DFT results

transition-state theory on RPBE//r2SCAN+rVV10 gives the etch step (*O)SiF(CH3)2 + HCl(g) → *OH + SiClF(CH3)2(g) (HCl breaking the last Si-O back bond) on hydroxylated (101) face of α-cristobalite (SiO₂) bearing 4.9 Q³ silanols per nm² (computational cell spanning 1.63 nm² in the surface plane) (remark: r2SCAN+rVV10 missed its lab check on barriers) a log10 of the reaction rate per free site in s⁻¹ from the gas phase at 1 Torr and 25 °C of -18.9, a log10 of the reaction rate per free site in s⁻¹ from the gas phase at 1 Torr and 250 °C of -9.6 and a log10 of the reaction rate per free site in s⁻¹ from the gas phase at 1 Torr and 600 °C of -4.6.